Formula; Space group; lab value; Method; Remark; Theoretical Eg [eV]
lithium borocarbide (LiBC); #194; -; HSE06 hybrid DFT; -; 1.58
AgZn2AlS4; #82; -; HSE06 hybrid DFT; -; 2.96
SrZn2O3; Immm; -; r²SCAN0; -; 4.15
Hf2AsTe2; #166; -; GGA-PBEsol; -; 0.00
ZnBeGe2N4; #7; -; G0W0 with spin-orbit coupling; -; 4.31
RbPrTe4; #125; -; HSE06 hybrid DFT; 4f levels left out; 0.83
InGa3O6; #8; (In0.25Ga0.75)2O3 (alloy): band gap = 4.55 eV (PLD film); DD-r²SCANH with spin-orbit coupling; -; 4.93
RbCa2Nb3O10; P4/mmm; -; HSE06 hybrid DFT; -; 3.07